Computed values

Vanadium (V, which isn't a vacancy) on Si's site next to a vacancy of Si in 4H-SiC [P63mc] (on the hexagonal site of Si and the quasi-cubic site of Si, net spin 2 μB at charge -1 and 1 μB at charge -2) was studied in HSE06 (remark: the spin is unsure; such values missed their lab check), where its Franck–Condon relaxation energy in charge state -1 after a vertical transition from charge state -2 equals 0.37 eV, its Huang–Rhys factor in charge state -1, starting from the geometry of charge state -2 equals 8.1, its ħΩ (charge -1, -1/-2 configuration coordinate) equals 38 meV, its Franck–Condon relaxation energy in charge state -2 after a vertical transition from charge state -1 equals 0.39 eV, its Huang–Rhys factor in charge state -2, starting from the geometry of charge state -1 equals 7.9 and its ħΩ (charge -2, -1/-2 configuration coordinate) equals 43 meV.

A Li(Al) center in α-Al2O3 (net magnetization 1 μB (q = -1), 0 μB (q = -2)) was studied in r2SCAN (remark: less sure for a partly filled level; from an extrapolated curve; such values missed their lab check), where its Franck–Condon relaxation energy in charge state -1 after a vertical transition from charge state -2 equals 0.56 eV and its Huang–Rhys factor in charge state -1, starting from the geometry of charge state -2 equals 6.2.

A vacancy of Hf next to interstitial H in monoclinic HfO2 [P21/c] (net spin 0 μB at charge -1 and 1 μB at charge -2, in a metastable form at charge -2) was studied in HSE06 (remark: one charge is never the lowest (negative U); from an extrapolated curve; such values missed their lab check), where its Franck–Condon relaxation energy in charge state -1 after a vertical transition from charge state -2 equals 3.09 eV.